First-principles data

| compound | symmetry | case | method | mean nearest-neighbour (NN) spacing [angstrom] | film thickness measured between the outermost atomic centers [angstrom] | minimum interatomic distance [angstrom] |
|---|---|---|---|---|---|---|
| L12 NbCo3 | Pm-3m | (111) surface, 4.1 Å film | PBEsol | 2.422 | 2.012 | 2.419 |